DD-RSH-CAM predicts that a boron-on-aluminum substitution in ordered Ga$_{0.75}$Al$_{0.25}$P in P-43m, no. 215 (an ordered alloy) has an only stable charge of 0.00 e.

LAK on r2SCAN geometries predicts that an H atom (of a hydroxyl; nearest O at 0.987 and 1.89 Å; its O has Zn at 2.12 Å (which has 5 O), In at 2.18 Å (5 O), In at 2.34 Å (6 O)) at interstitial H (charge +1; as a hydroxyl; nearest metals In at 2.5 Å, Zn at 2.5 Å, In at 2.6 Å, In at 2.8 Å and In at 3.0 Å) in a-InGaZnO (In:Ga:Zn = 4:1:1) (remark: such values missed their lab check, which had only other elements; a learned potential made the glass) has a quadrupole coupling C_Q of ²H of 0.232 MHz and a field-gradient asymmetry η of 0.06.